First-principles data

Within DFT-r2SCAN, N-site O (site 2 of 8) in ordered Mg₀.₇₅Zn₀.₂₅SiN₂ [P1, no. 1] (with 6.25% oxygen) is found to have an a of 4.993 Å, a cell length b of 5.262 Å, a c of 6.480 Å, an average bond length at the dopant site (2 nearest neighbors) of 1.727 Å and a ΔV/V (per-atom volumes) of 1.283 %.

Within AM05, the (010) face of LaPdCuSn₂ [P2₁/m, no. 11] (slab thickness = 11.1 Å) is found to have a theoretical E_g of 0.00 eV.

A (010)-oriented slab of ordered Mg₀.₂Cd₀.₂Zn₀.₆Te (slab thickness of about 9 Å, indexed in the ordered cell, Te atoms nearest the surface replaced with O) was studied in DFT-HSE06, where its electron affinity χ equals 3.74 eV.

Ti₂AgCu₃ [P3m1, no. 156] was studied in DFT (LDA) (remark: doubtful: it includes the strain energy of another functional's geometry), where its heat of formation equals 0.12 eV per atom.

Within HISS, a two-dimensional crystal of ordered Zr₀.₇₅Ti₀.₂₅Se₂ [R3̄m, no. 166] (2L) is found to have a theoretical minimum direct band gap of 1.036 eV.

The (100) face of SrRhSn [P4/nmm, no. 129] (slab thickness = 6.7 Å) was studied in DFT-r2SCAN, where its avg. NN distance r_NN equals 2.779 Å, its slab thickness d between the centres of the outermost atoms equals 5.052 Å and its shortest interatomic contact equals 2.570 Å.

Within DFT-HSE06, the (112̄0) face of Li₂YO₆I [R3̄, no. 148] (slab thickness = 10.3 Å) is found to have a valence band maximum below the vacuum level of 7.61 eV.

Within WC, the (001) face of MgZrTiO₅ [C2/m, no. 12] (slab thickness = 10.2 Å) is found to have a theoretical E_g of 1.98 eV.

Within DFT-r2SCAN, the (010) face of ZrTa₂C₃ [C2/c, no. 15] (slab thickness = 9.6 Å) is found to have a γ_surf of 3.28 J/m2.

Within PET-OMAD-S (machine-learned potential), CaIrPtSi₂ [P4/nmm, no. 129] is found to have an atomic volume of 16.7 Å3/atom.

Sn₂Ge₇C₃ [Cm, no. 8] was studied in HSE03, where its electronic density of states near the Fermi level (within about 0.4 eV) equals 0.039 states/eV per atom.

A neutral Cd vacancy (next to 4 S) in Cd3Zn2S3Te2 [I-4m2] (30-atom cell, from the pure elements) was studied in r²SCAN+rVV10, where its energy of formation equals 3.72 eV.

The (10-10) surface of Mg3RhPt2In3 [P-62m] (20.0 Å film) was studied in HSE12 (remark: doubtful: it includes the strain energy of another functional's geometry), where its γ_surf equals 1.17 J/m2.

Within vdW-DF-C09, Ir4Rh [R-3m] is found to have an electronic density of states near the Fermi level (within about 0.2 eV) of 1.003 states/eV per atom.

Within DFT-PBEsol, ordered Hf₀.₅Zr₀.₅NbSn [Fmm2, no. 42] is found to have an electronic density of states near the Fermi level (within about 0.4 eV) of 0.588 states/eV per atom, a Voigt–Reuss–Hill shear modulus of 40.25 GPa, an E_Hill of 109.9 GPa, a Poisson's ratio (Hill) of 0.366, a longitudinal acoustic velocity (polycrystalline average) of 4.507 km/s and a shear sound speed (polycrystalline) of 2.074 km/s.

S substituting for Te in Hf3TiSe6Te2 [P2/m] (1 in 4) was studied in rVV10 (remark: doubtful: the cells may differ in a second way, such as a distortion that only some of them made, so their differences needn't come from the stated change), where its electronic density of states near the Fermi level (within about 0.4 eV) equals 0.278 states/eV per atom.